Simulation summary

Compound & Symmetry & Case & Theory & Result & experiment \\
\hline
Cs2Pb2I3ClBr2 & Fmmm & - & SevenNet-0 (machine-learned potential) & bulk modulus 19 GPa & - \\
SnGe6Si & P3m1 & Sb substitutional on Sn, 1-in-4 replacement & r2SCAN & lattice parameter a 4.065 Å; lattice parameter c 13.41 Å; ⟨d⟩ from the doped site to its 4 NNs 2.636 Å; ΔV/V (per-atom volumes) 0.454 % & - \\
ZnCdNi4O8 & I-4m2 & - & PBE & net magnetic moment μ 0.3 Bohr magnetons per atom & - \\
In2PSb & R3m & S substituting for P, 1 in 7 & PET-OMAD-S (machine-learned potential) & substitution energy -0.5 eV & - \\
PbSnSe2 & P4/nmm & (1 0 0) slab, 6.5 Å thick & PBE0@PBE & calculated direct gap Eg,dir 2.041 eV & - \\
B1 BaSe & - & (0 0 1) slab, 16.4 Å thick & PBEsol & electron affinity χ 2.5 eV & BaSe (cubic, Fm-3m): electron affinity = 0.95 eV (298 K) \\
SnSi3O8 & Cmmm & As substitutional on O (next to 3 Si), 1-in-32 replacement & PBE0@PBE & calculated electronic gap between occupied and empty levels 2.725 eV; total magnetization of the cell 1 μB; largest on-site spin moment 0.363 μB & - \\
Zr2TiN3 & P-3m1 & (10-10) slab, 5.5 Å thick & PBEsol & average DOS within approximately ±0.2 eV of the Fermi level 0.597 states/eV per atom & - \\
GaBi & P4/nmm & - & PBEsol & calculated band gap Eg 0.0 eV & - \\
β-Si3N4 & - & (0001) slab, 4.4 Å thick & PBE0@PBE & electron affinity χ 3.7 eV & Si3N4 (amorphous): electron affinity = 2 eV \\
α-GeTe & - & (11-20) slab, 4.2 Å thick & PW91 & ionization energy 4.5 eV & - \\
Co2NiSi6 & Immm & - & LDA & average DOS within approximately ±0.2 eV of the Fermi level 0.217 states/eV per atom & - \\